Simulation summary

At the transition-state theory on rev-vdW-DF2//r2SCAN+rVV10 level, the etch step *Mo + *NH2 + HF(g) → *Mo-F + NH3(g) (HF turning NH2 into NH3; once the site has reacted with 2 HF) on bare β-Mo2N(001) (1.44 nm² cell) (remark: not checked against measurements; a barrierless path may exist; a higher saddle may lie on the way; its electronic state is in doubt; r2SCAN+rVV10's magnetism here may be an artefact; the products lie above the transition state; the surface is metastable, as it has a lower form) shows a log10 of the rate of crossing the barrier in s⁻¹ (from the gas at 1 Torr, per free site, 600 °C) of 4.6, a log10 of the rate constant of crossing the barrier in s⁻¹ (from the adsorbed state, 25 °C) of 5.9, a log10 of the rate constant of crossing the barrier in s⁻¹ (from the adsorbed state, 250 °C) of 9.0 and a log10 of the rate constant of crossing the barrier in s⁻¹ (from the adsorbed state, 600 °C) of 10.7.
According to r2SCAN, an O vacancy with added H near the interface of monoclinic HfO$_{2}$(001) on amorphous SiO$_{2}$ (z = 0.6 Å into amorphous SiO$_{2}$, with z = 0 at interface 1) (remark: one site in one model; its rebonding leaves an atom further out short of a bond; not checked against measurements) has a binding energy (positive if bound) relative to interstitial H 3.2 Å into the amorphous SiO2 (Fermi level at the CBM of monoclinic HfO2) of 0.83 eV.
At the rev-vdW-DF2 level, CH3CH(CH2)CH3 adsorbed on Al-terminated θ-CuAl2(001) precovered with 2.7 (Cp) per nm² (surface cell area 1.83 nm²) (remark: this method missed its lab check on clean surfaces; the layer rearranges into a higher form than its reference, and a lower one may exist; the clean surface's cell may differ in width) shows a change in adsorption energy from the clean surface (positive if weaker) of 0.90 eV.
According to harmonic transition-state theory on RPBE//rev-vdW-DF2, the elementary step SiI$_{2}$N(C(CH$_{3}$)(NCH$_{3}$))(CH$_{3}$)* → SiIN(C(CH$_{3}$)(NCH$_{3}$))(CH$_{3}$)* + I* on CoSi$_{2}$(110) with mixed Co/Si termination has a log10 of the forward rate constant in s⁻¹ (200 °C) of 8.6, a log10 of the forward rate constant in s⁻¹ (300 °C) of 9.3, a log10 of the forward rate constant in s⁻¹ (400 °C) of 9.8 and a log10 of the backward rate constant in s⁻¹ (300 °C, per site at unit coverages) of 9.2.
At the r2SCAN on HSE06 geometries level, a Hf–vacancy defect pair (Hf$_{La}$–V$_{O}$) in hexagonal lanthanum sesquioxide (P$\bar{3}$m1) (charge -2, spin 3/2, on the O site with 4 La at a mean 2.39 Å, about C3v symmetry, nucleus: Hf with 3 O at 2.02 Å, part of the defect, 3.41 Å from the atom with the most spin) (remark: the ground state is unsure) shows a net spin on the atom (in its Voronoi cell) of 0.213 electrons.
According to rev-vdW-DF2, the band of the antisymmetric N-H stretch of hydrogen-bonded NH2 bonded to Si (2 modes per cell) at the reacting site before the step N-H* + SiMe3(NMe2) → N-SiMe3* + HNMe2 on β-Si$_{3}$N$_{4}$(10$\bar{1}$0) with 4.5 NH$_{2}$/nm² and 4.5 NH/nm² (cell area 1.3 nm²) has a mean length of the stretching bonds of 1.025 Å.
At the ωB97M-V//r2SCAN+rVV10 level, the reaction Zn(CH3)2(g) → ZnCH3* + CH3* (dissociative adsorption; ZnCH3 goes to the P atom and CH3 to the In atom) at two top atoms that face each other across a trough (bare In and bare P) on InP(110) surface without adsorbates (1.47 nm² surface cell) (remark: not checked against measurements) shows an adsorption energy before reaction (negative if bound) of -0.96 eV and a reaction energy (from the separated reactants to the product) of -0.86 eV.
According to optB88-vdW//rev-vdW-DF2, the reaction Ni(tmeda)(C2H5)Cl* → Ni(tmeda)(C2H4)Cl* + H* on Al-terminated Ni2Al3(10-11) (tmeda: tetramethylethylenediamine) (remark: this method puts whole depositions too far uphill; a bond is so stretched that an adsorbate may be little more than its pieces; a pose with a barely broken bond is lower) has a reaction energy (each species adsorbed separately) of 0.17 eV.
At the PBEsol on r2SCAN geometries level, Ge migration by the interstitial mechanism in TiTaN2 (I41/amd) (an ordered alloy) (remark: not checked against measurements) shows a migration barrier (in all three dimensions) of 1.96 eV, a solution energy at the highest saddle (against bulk Ge) of 11.52 eV, an energy of the true interstitial above the lowest form, where it takes a host atom's site of 1.36 eV and a migration barrier as a true interstitial, never resting on a host atom's site of 0.92 eV.
According to r2SCAN, a free-standing (10$\bar{1}$0) slab, 0.44 nm thick, of tantalum heminitride (P$\bar{3}$m1) (5-layer slab, Ta-terminated on both sides, outermost Ta–Ta interlayer spacing 0.89 Å before relaxation) (remark: not checked against measurements) has an excess energy over the bulk crystal (0 K, surplus atoms referred to Ta metal) of 1.058 eV/atom and an excess energy per nominal surface area (0 K, surplus atoms referred to Ta metal) of 2.82 J/m².
According to r2SCAN ΔSCF on r2SCAN+rVV10 geometries, a C atom (in a molecule with no bond to the surface; bonded to 3 H and C; one of 2 alike) of intact adsorbed Ru(EtCp)2 on hydroxylated monoclinic HfO$_{2}$($\bar{1}$11) surface (2.3 terminal OH/nm², 2.3 bridging OH/nm²) (surface coverage 0.76 nm⁻²) (remark: its lab check passed, but had no case like this) has a core-level C 1s binding energy (from the vacuum level of the adsorbate-free surface, calibrated to one measured line) of 289.82 eV.
According to rev-vdW-DF2 with HSE06 band edges, a S dopant on a P site (S$_{P}$) in ordered In$_{0.5}$Al$_{0.5}$P (P$\bar{4}$m2) (chemical potentials referenced to the elemental phases) (remark: not checked against measurements) has a formation energy with Fermi level in mid gap of -0.46 eV and a most stable charge with Fermi level in mid gap of 1 e.